DFT results

At the rev-vdW-DF2 level, Si-terminated PtSi(011) (axes b < a < c) with 10.1 Pt per nm² preadsorbed plus adsorbed atomic Cl (surface cell area 1.58 nm²) (remark: the surface itself rearranges; an adsorbed state may be short-lived) shows a minimum bond length from adsorbed-species chlorine to surface platinum of 2.43 Å.